Simulation summary

| formula | symmetry | theory | result | experiment |
|---|---|---|---|---|
| Tc3Ni | No. 194 | r2SCAN | B0 307 GPa | - |
| SrPtPb3 | No. 107 | r2SCAN | mass per unit volume 10.25 g/cm³; energy relative to competing phases 23 meV/atom; cohesion energy 3.65 eV atom⁻¹; density of states at the Fermi level 0.35 per eV per atom | - |
| Ca2HIO6 | No. 1 | G0W0 with spin-orbit coupling | theoretical band gap 5.48 eV | - |
| magnesium ditelluride | No. 113 | rev-vdW-DF2 | heat of formation -0.47 eV atom⁻¹ | - |
| Ag17Te2 | No. 2 | r2SCAN+rVV10 | mass per unit volume 9.37 g/cm³; energy relative to competing phases 30 meV/atom; cohesion energy 3.10 eV atom⁻¹; density of states at the Fermi level 0.21 per eV per atom | - |
| CuSCN | P63mc | r2SCAN+D4 | mass per unit volume 3.03 g/cm³; energy relative to competing phases 293 meV/atom | CuSCN (phase not stated): density 2843 kg/m³, or 2.843 g/cm³ (298 K) |
| Fe2Ir | Cmcm | r2SCAN | largest atom-resolved magnetic moment 3.21 μ_B; saturation magnetic polarisation Js 2.09 T; abs((N_↑ − N_↓)/(N_↑ + N_↓)) at EF 31 %; energy gain of the FM state over the most stable alternative spin configuration 76 meV per magnetic atom | - |
| LiAgSe | No. 215 | HSE06 | theoretical band gap 1.64 eV | - |
| NdAsTe | No. 139 | PBE | mass per unit volume 7.05 g/cm³; energy relative to competing phases 69 meV/atom; density of states at the Fermi level 0.36 per eV per atom | - |
| ordered MgSe0.5S0.5 | No. 166 | a learned potential, at 300 K with vibrations, on a structure that the potential relaxed and DFT didn't | vibrationally corrected equilibrium volume at room temperature (machine learning interatomic potential) 18.95 A^3/atom | - |
| La4Ni3O9 | No. 71 | r2SCAN+U | mass per unit volume 7.01 g/cm³; energy relative to competing phases 101 meV/atom | - |
| Tm3Cu4Ge4 | Immm | PBE | B0 102 GPa | - |
| TbMg6Ru | No. 123 | r2SCAN | mass per unit volume 3.90 g/cm³; energy relative to competing phases 34 meV/atom; density of states at the Fermi level 0.36 per eV per atom | - |
| tetralithium orthosilicate | No. 215 | HSE06 | theoretical smallest direct gap 7.98 eV; mass per unit volume 2.61 g/cm³; energy relative to competing phases 188 meV/atom | Li4SiO4 (P21/m): density 2.39 g/cm³ (theoretical density) |
| MgAl2Si2 | No. 164 | r2SCAN | mass per unit volume 2.35 g/cm³; energy relative to competing phases 38 meV/atom; cohesion energy 3.67 eV atom⁻¹; density of states at the Fermi level 0.13 per eV per atom | - |
| Na3Mn2OsH9 | No. 155 | r2SCAN+rVV10 | heat of formation -0.21 eV atom⁻¹ | - |
| lithium chromate | No. 122 | PBEsol | mass per unit volume 2.66 g/cm³ | Li2CrO4 (phenacite structure, R-3): density 2.426 g/cm³ |
| Ti2TaCo2Si3 | Cmcm | PBE | magnetization M 0.00 μ_B/atom | - |
| KNiFeF6 | Pmmm | r2SCAN+U fit to orders | magnon bandwidth from energy mapping 87 meV; paramagnetic Curie temperature θp by total-energy mapping of magnetic orders -386 K; spin-wave velocity (total-energy mapping) 18.7 km s⁻¹; mean-field T_N from exchange constants fitted to magnetic orderings 402 K | - |
| YB3O6 | P21 | HSE06 | theoretical band gap 7.00 eV | - |
| Fe3(PO4)2Cl3 | No. 2 | r2SCAN+U | largest atom-resolved magnetic moment 3.82 μ_B; saturation magnetic polarisation Js 0.00 T; energy gain of the FM state over the most stable alternative spin configuration -17 meV per magnetic atom | - |
| silver(I) chloride | No. 160 | r2SCAN | magnetization M 0.00 μ_B/atom | - |
| Sn2PI | No. 166 | r2SCAN | magnetization M 0.00 μ_B/atom | - |
| cubic perovskite CsCaBr3 | Pm-3m | HSE06 | theoretical band gap 5.72 eV | - |